CoAgInSe3 [Cm, No. 8] by PBEsol+SOC (remark: not the ground state) → electronic DOS in a window of about ±0.2 eV centered on the Fermi energy 0.329 states/eV per atom, maximum local spin moment 2.201 Bohr magnetons, largest orbital moment magnitude on any atom 0.183 Bohr magnetons
YSeF [P-6m2, No. 187] by PET-MAD-S 1.6 (machine-learned potential) → bulk elastic modulus 94 GPa
Cs3RbTe2 [P-4m2, No. 115], +1.5% biaxial strain in the (001) plane by r2SCAN+D3(BJ) → calculated lowest direct bandgap 2.221 eV
Ca2Co2BSi [Immm], -1% biaxial strain in the (100) plane by HSE06 → volume 17.4 A^3/atom
AlB2N2P [I-4m2, No. 119] by DD-r2SCANH → calculated band gap 2.30 eV
PdCuSb2 [P-3m1] by PBEsol → volume 19.6 A^3/atom
WPd2Ag [P4/mmm], +1.5% biaxial strain in the (001) plane by r2SCAN → out-of-plane strain ε⊥ for the (001) orientation -1.588 %
Nb2Ta2CN3 [Pm, No. 6] by SevenNet-l3i5 (machine-learned potential) → bulk elastic modulus 330 GPa